Calculated properties

Task: estimate the r²SCAN+rVV10 result for the reaction Ru(EtCp)2 → C14H17Ru* + H* (by C-H scission, with the H going to the surface's N; Ru(EtCp)2 = bis(ethylcyclopentadienyl)ruthenium) on bare TaN(100) (cubic, distorted) (1.54 nm² cell) (remark: a structure isn't fully relaxed; the ideal slab's distortion is peculiar to this cell).
Answer: atoms-in-molecules (AIM) charge of the reacting Ta atom at the transition state 1.82 e, atoms-in-molecules (AIM) charge of the reacting N atom at the transition state -1.73 e, atoms-in-molecules (AIM) charge of the reacting C atom at the transition state -0.46 e and atoms-in-molecules (AIM) charge of the reacting H atom at the transition state 0.34 e

Q: What does r²SCAN+rVV10 give for the reaction Hf(NMe2)4 → C8H23HfN4* + H* (by C-H scission; Hf(NMe2)4 = tetrakis(dimethylamido)hafnium) on bare Ta(110) surface (1.23 nm² cell)?
A: The atoms-in-molecules (AIM) charge of the reacting Ta atom at the transition state is 0.14 e, the atoms-in-molecules (AIM) charge of the reacting C atom at the transition state is 0.12 e and the atoms-in-molecules (AIM) charge of the reacting H atom at the transition state is -0.26 e.